Calculated properties

When the Fe–Zn complex ($\mathrm{Fe_{Ga}}$–$\mathrm{Zn_{Ga}}$) in monoclinic Ga$_{2}$O$_{3}$ (charge 0, spin 2, on the Ga site with 4 O at a mean 1.84 Å and the Ga site with 6 O at a mean 2.00 Å, about C1 symmetry, nucleus: Fe with 6 O at 1.75 to 2.13 Å, part of the defect and with the most spin) is calculated with DFT-HSE06 (remark: transition-metal guests' couplings missed their lab check; the orbital term is left out, and may be large), the isotropic component of the ⁵⁷Fe A tensor is -18.7 MHz and the ⁵⁷Fe dipolar hyperfine parameter A$_{dip}$ (A∥ = A$_{iso}$ + 2A_dip) is -3.72 MHz.